## Ge + Cd system (two neutral atoms in free space), lowest-energy electronic solution found, vs. two non-interacting atoms
scalar-relativistic LDA results
remark: not checked against measurements
interaction energy at a separation of 2.4 Å: -1.163 eV

## Be + B system (two neutral atoms in free space), lowest-energy electronic solution found, vs. two non-interacting atoms
scalar-relativistic r2SCAN results
remark: not checked against measurements
interaction energy at a separation of 0.05 Å: 4340.3 eV
interaction energy at a separation of 0.07 Å: 2807.8 eV
interaction energy at a separation of 0.1 Å: 1721.0 eV
interaction energy at a separation of 0.125 Å: 1245.1 eV
interaction energy at a separation of 0.15 Å: 942.6 eV
interaction energy at a separation of 0.2 Å: 584.1 eV

## Rb + Mo system (two neutral atoms in free space), lowest-energy electronic solution found, vs. two non-interacting atoms
scalar-relativistic ωB97M-V results
remark: not checked against measurements
interaction energy at a separation of 0.3 Å: 9620.9 eV
interaction energy at a separation of 0.4 Å: 4533.6 eV
interaction energy at a separation of 0.45 Å: 3279.5 eV
interaction energy at a separation of 0.5 Å: 2339.8 eV
interaction energy at a separation of 0.6 Å: 1278.3 eV
interaction energy at a separation of 0.7 Å: 764.5 eV

## an isolated pair of neutral Ar and Pd atoms, lowest electronic state found, relative to the separate atoms
scalar-relativistic MP2 results
remark: not checked against measurements
interaction energy at a separation of 1.3 Å: 30.17 eV
interaction energy at a separation of 1.4 Å: 19.40 eV
interaction energy at a separation of 1.5 Å: 12.26 eV
interaction energy at a separation of 1.6 Å: 7.551 eV
interaction energy at a separation of 1.8 Å: 2.569 eV
interaction energy at a separation of 2 Å: 0.670 eV

## Be + Na system (two neutral atoms in free space), lowest-energy electronic solution found, vs. two non-interacting atoms
scalar-relativistic r2SCAN results
remark: not checked against measurements
interaction energy at a separation of 0.05 Å: 9150.1 eV
interaction energy at a separation of 0.07 Å: 5873.7 eV
interaction energy at a separation of 0.1 Å: 3532.8 eV
interaction energy at a separation of 0.125 Å: 2494.3 eV
interaction energy at a separation of 0.15 Å: 1836.6 eV
interaction energy at a separation of 0.2 Å: 1088.5 eV

## H + Te system (two neutral atoms in free space), lowest-energy electronic solution found, vs. two non-interacting atoms
scalar-relativistic Hartree-Fock results
remark: not checked against measurements
interaction energy at a separation of 0.25 Å: 689.4 eV
interaction energy at a separation of 0.3 Å: 465.2 eV
interaction energy at a separation of 0.35 Å: 322.1 eV
interaction energy at a separation of 0.4 Å: 228.9 eV
interaction energy at a separation of 0.45 Å: 167.3 eV
interaction energy at a separation of 0.5 Å: 125.4 eV

## Ar + K system (two neutral atoms in free space), lowest-energy electronic solution found, vs. two non-interacting atoms
scalar-relativistic MP2 results
remark: not checked against measurements
interaction energy at a separation of 0.15 Å: 11831.8 eV
interaction energy at a separation of 0.2 Å: 6800.6 eV
interaction energy at a separation of 0.25 Å: 4358.9 eV
interaction energy at a separation of 0.3 Å: 2974.3 eV
interaction energy at a separation of 0.35 Å: 2046.7 eV
interaction energy at a separation of 0.4 Å: 1456.1 eV

## P + Os system (two neutral atoms in free space), lowest-energy electronic solution found, vs. two non-interacting atoms
scalar-relativistic ωB97M-V results
remark: not checked against measurements
interaction energy at a separation of 0.25 Å: 10550.0 eV
interaction energy at a separation of 0.3 Å: 6731.9 eV
interaction energy at a separation of 0.35 Å: 4512.8 eV
interaction energy at a separation of 0.4 Å: 3134.3 eV
interaction energy at a separation of 0.45 Å: 2219.2 eV
interaction energy at a separation of 0.5 Å: 1597.3 eV

## Au + Tl system (two neutral atoms in free space), lowest-energy electronic solution found, vs. two non-interacting atoms
scalar-relativistic Hartree-Fock results
remark: not checked against measurements; lacks spin-orbit coupling, which matters here
interaction energy at a separation of 1.2 Å: 168.0 eV
interaction energy at a separation of 1.3 Å: 111.2 eV
interaction energy at a separation of 1.4 Å: 73.98 eV
interaction energy at a separation of 1.5 Å: 48.56 eV
interaction energy at a separation of 1.6 Å: 31.67 eV
interaction energy at a separation of 1.8 Å: 12.85 eV

## an isolated pair of neutral V and Sr atoms, lowest electronic state found, relative to the separate atoms
scalar-relativistic PBE0 results
remark: not checked against measurements
interaction energy at a separation of 2 Å: 1.775 eV
interaction energy at a separation of 2.2 Å: 0.668 eV
interaction energy at a separation of 2.4 Å: 0.142 eV
interaction energy at a separation of 2.6 Å: -0.068 eV

## an isolated pair of neutral O and Ru atoms, lowest electronic state found, relative to the separate atoms
scalar-relativistic Hartree-Fock results
remark: not checked against measurements
interaction energy at a separation of 0.15 Å: 11505.3 eV
interaction energy at a separation of 0.2 Å: 6740.7 eV
interaction energy at a separation of 0.25 Å: 4211.7 eV
interaction energy at a separation of 0.3 Å: 2744.1 eV
interaction energy at a separation of 0.35 Å: 1864.1 eV
interaction energy at a separation of 0.4 Å: 1316.8 eV

## O + Ca system (two neutral atoms in free space), lowest-energy electronic solution found, vs. two non-interacting atoms
scalar-relativistic LDA results
remark: not checked against measurements
interaction energy at a separation of 0.8 Å: 69.26 eV
interaction energy at a separation of 0.9 Å: 37.84 eV
interaction energy at a separation of 1 Å: 20.44 eV
interaction energy at a separation of 1.1 Å: 10.44 eV
interaction energy at a separation of 1.2 Å: 4.218 eV
interaction energy at a separation of 1.3 Å: 0.035 eV

## N + Zr system (two neutral atoms in free space), lowest-energy electronic solution found, vs. two non-interacting atoms
scalar-relativistic r2SCAN results
remark: not checked against measurements; r2SCAN's free Zr atom has a configuration that isn't the lowest in CCSD(T)
interaction energy at a separation of 0.8 Å: 115.5 eV
interaction energy at a separation of 0.9 Å: 64.77 eV
interaction energy at a separation of 1 Å: 35.06 eV
interaction energy at a separation of 1.1 Å: 17.47 eV
interaction energy at a separation of 1.2 Å: 7.097 eV
interaction energy at a separation of 1.3 Å: 0.923 eV

## He + Al system (two neutral atoms in free space), lowest-energy electronic solution found, vs. two non-interacting atoms
scalar-relativistic r2SCAN results
remark: not checked against measurements
interaction energy at a separation of 0.6 Å: 66.32 eV
interaction energy at a separation of 0.7 Å: 40.83 eV
interaction energy at a separation of 0.8 Å: 25.31 eV
interaction energy at a separation of 0.9 Å: 15.89 eV
interaction energy at a separation of 1 Å: 10.15 eV
interaction energy at a separation of 1.1 Å: 6.646 eV

## In + Lu system (two neutral atoms in free space), lowest-energy electronic solution found, vs. two non-interacting atoms
scalar-relativistic Hartree-Fock results
remark: not checked against measurements
interaction energy at a separation of 2.6 Å: -0.357 eV

## Sb + Cs system (two neutral atoms in free space), lowest-energy electronic solution found, vs. two non-interacting atoms
scalar-relativistic LDA results
remark: not checked against measurements
interaction energy at a separation of 0.8 Å: 780.7 eV
interaction energy at a separation of 0.9 Å: 499.6 eV
interaction energy at a separation of 1 Å: 322.3 eV
interaction energy at a separation of 1.1 Å: 213.6 eV
interaction energy at a separation of 1.2 Å: 145.4 eV
interaction energy at a separation of 1.3 Å: 100.8 eV